Simulation summary

rhombohedral CdSnO3(11-20) surface (R3c), film thickness 8.3 Å
functional: r2SCAN+D3(BJ)-ATM
electron affinity: 5.43 eV

monoclinic Cd2Zn4S5Se (Cm), neutral selenium interstitial, 36-site supercell, all Δμ = 0 relative to the elemental phases
functional: HSE06
formation energy: 1.87 eV

alpha-V2O5(100) surface, film thickness 8.8 Å
functional: LDA
calculated band gap: 1.41 eV
experiment: bulk V2O5 (Pmmn): band gap 2.2 eV (indirect)

monoclinic Zr2InS4 (P2/m), neutral indium interstitial, 28-site supercell, all Δμ = 0 relative to the elemental phases
functional: r²SCAN
formation energy: 0.17 eV

NbWB (Cmcm), (001) surface, 4.7 Å film
functional: r²SCAN
work function: 3.91 eV

γ-CuMoO4 (P-1), N substituting for O (site 6 of 12), 1 in 24
functional: r2SCAN+rVV10
net spin moment of the cell: 5 μB
largest spin moment on one atom: 0.690 μB

cubic Co6BSnPb (F-43m)
functional: BEEF-vdW
volume: 12.5 Å³ per atom

breyite (CaSiO3) (P-1), calcium-site silver (site 1 of 3), 1-in-6 replacement
functional: r²SCAN
lattice constant a: 6.555 Å
lattice constant b: 6.600 Å
lattice constant c: 9.266 Å
mean distance from the doped site to its 6 nearest neighbours: 2.350 Å
change in volume per atom: -1.287 %